DFT results

Formula & Symmetry & Case & Functional & Lowest zone-center optical phonon frequency (negative if imaginary) [1/cm] \\
\hline
ordered W₀.₅Mo₀.₅ & Cmmm & (100) in-plane biaxial strain of +2.4% & CHGNet 0.3.0 (machine-learned potential) & 73.34 \\